{"compound": "Al2PSb", "space_group": "R3m", "system": "(11-20) surface, 8.3 Å film", "method": "PBE0@PBE", "ionisation energy [eV]": 5.80}
{"compound": "L10 NiCo", "space_group": "#123", "system": "(110) face, 3.4-Å-thick slab", "method": "PBEsol", "average nearest-neighbor distance ⟨d_NN⟩ [angstrom]": 2.327, "separation of the film's two opposite outermost atomic planes [angstrom]": 1.609, "shortest interatomic distance d_min [angstrom]": 2.301}
{"compound": "alumina", "space_group": "#160", "system": "(11-20) face, 4.5-Å-thick slab", "method": "AM05", "ionisation energy [eV]": 6.40}
{"compound": "GeSb₂Se₂Te₂", "system": "neutral Ge_{Sb} center (next to 6 Te) in a sheet, simulation box of 28 atoms", "method": "PBE", "remark": "doubtful", "work function φ [eV]": 5.67}